First-principles data

[r2SCAN linear response, mean field] Ca1 Cr1 P1 (P4/nmm): mean-field Néel temperature by linear response = 1694 K
[harmonic phonons (r2SCAN+U, with PBE+U's Born charges)] Ca1 Co1 O2 (Fd-3m): lowest optical phonon at Γ (negative if imaginary) by r2SCAN+U = 137 cm⁻¹, highest phonon at Γ without the LO shift by r2SCAN+U = 518 cm⁻¹, lowest phonon among the waves that double the cell (negative if imaginary) by r2SCAN+U = 106 cm⁻¹, most imaginary phonon (negative, or 0 if there is none) by r2SCAN+U = 0 cm⁻¹, top of the phonon spectrum by r2SCAN+U = 569 cm⁻¹, mean phonon frequency by r2SCAN+U = 299 cm⁻¹
[r2SCAN meta-GGA] Ba4 S5 Zn1 (C2/m): magnetic moment = 0.00 μB per atom
[r2SCAN+U] Fe1 Na1 O6 Sn2 (Pm): volume = 12.3 Å³ per atom